Simulation summary

an O vacancy with added 2 H near the interface of amorphous Al2O3 on β-Ga2O3(-201) (3.3 Å into the β-Ga2O3 from interface 1) was studied in HISS (remark: one site in one model; a metastable level in HSE06; the same calculation in HSE06 missed its lab check), where its (+1/0) charge transition level above the VBM of β-Ga2O3 equals 3.13 eV.